[RPBE on r2SCAN geometries] (100)-oriented Si slab with a 2×1 reconstruction and every dimer atom singly terminated by Br, one impact of a neutral 25 eV Kr atom, incident along the surface normal, on a trajectory passing 0.93 Å from the Br atom 2.1 Å above the top and 0.70 Å from the Si atom at the top, substrate at 0 K, at the moment of maximum force on the projectile (remark: not checked against measurements; one trajectory, not a mean): potential energy change ΔE_pot from the resting slab and far-off projectile = 10.93 eV